Calculated properties

When tetragonal LaNi2BiAs (space group P4/nmm) is calculated with r²SCAN, the states at the Fermi level is 0.39 per eV per atom.